With r2SCAN, we obtain for Li4Rh2HgSi [R3m] (remark: doubtful: it includes the strain energy of another functional's geometry) a formation energy per atom of -0.42 eV/atom.